crystal & symmetry & case & theory & remark & result \\
\hline
Ti$_{3}$SiO$_{4}$ & Imm2, #44 & - & DFT-LDA & - & electronic density of states near the Fermi level (within about 0.2 eV) 0.367 states/eV per atom \\
cadmium germanium phosphide (CdGeP$_{2}$) & R3m, #160 & (0001) plane strained biaxially by -1.5% & DFT-LDA & - & electronic density of states near the Fermi level (within about 0.2 eV) 0.278 states/eV per atom; strain energy 3.674 meV atom⁻¹; average of the two in-plane principal stresses (tension taken as positive) -1.830 GPa \\
SnHfS4 & Cmmm & - & DFT (PBE) & - & electronic density of states near the Fermi level (within about 0.2 eV) 0.063 states/eV per atom \\
Ga$_{4}$NiFeLa$_{2}$ & Amm2, #38 & (001) plane strained biaxially by +1.2% & vdW-DF-C09 & - & electronic density of states near the Fermi level (within about 0.2 eV) 0.756 states/eV per atom; spin polarization around the Fermi energy -7.82 %; maximum site-projected spin moment 2.006 μ_B \\
FeRuAl$_{2}$O$_{6}$ & R3, #146 & - & r2SCAN meta-GGA & doubtful: the average over energy may be far from the value at the Fermi level itself, and can even change the other way & electronic density of states near the Fermi level (within about 0.2 eV) 0.572 states/eV per atom; spin polarization around the Fermi energy 55.46 % \\
tungsten carbide (WC) & P6$_{3}$mc, #186 & - & AM05 & - & electronic density of states near the Fermi level (within about 0.2 eV) 0.436 states/eV per atom \\
Ba$_{3}$N & P6$_{3}$/mcm, #193 & - & PBE+D3 & - & electronic density of states near the Fermi level (within about 0.2 eV) 0.712 states/eV per atom \\
Hf2ZrSe4Te2 & P3m1 & - & WC & - & electronic density of states near the Fermi level (within about 0.2 eV) 0.206 states/eV per atom \\
Al$_{2}$Hf$_{3}$Ca$_{3}$C$_{2}$ & P$\bar{4}$m2, #115 & - & r2SCAN meta-GGA & - & electronic density of states near the Fermi level (within about 0.2 eV) 0.293 states/eV per atom \\
W$_{4}$Ta$_{3}$ & R3, #146 & applied [1$\bar{1}$00]–[11$\bar{2}$0] shear of +1.5% & DFT (PBE) & - & electronic density of states near the Fermi level (within about 0.2 eV) 0.643 states/eV per atom; strain energy 1.118 meV atom⁻¹; shear stress component 1.417 GPa \\
SnZnAg$_{2}$O$_{4}$ & P$\bar{3}$m1, #164 & - & DFT (PBE) & - & electronic density of states near the Fermi level (within about 0.2 eV) 0.603 states/eV per atom \\
Sn$_{2}$Pb$_{2}$Au & Ccc2, #37 & (001) plane strained biaxially by +2% & rev-vdW-DF2 & - & electronic density of states near the Fermi level (within about 0.2 eV) 0.567 states/eV per atom; strain energy 2.788 meV atom⁻¹; average of the two in-plane principal stresses (tension taken as positive) 0.737 GPa \\